Simulation summary

Calculations on orthorhombic Sn11Ti4TeO32 [Fmmm] with r2SCAN meta-GGA yield an ε_elec from r2SCAN of 4.98.
Calculations on Rb2SrTaO3F3 [R3m] with r2SCAN meta-GGA yield a ΔEf of -3.24 eV/atom.